First-principles data

- gas-phase dissociative electron attachment e⁻ + InPhCl2 → InCl2 + Ph⁻: PBE0-D3(BJ)//ωB97X-D3(BJ) (remark: not checked against measurements) thermochemical threshold E$_{th}$(0 K) 2.06 eV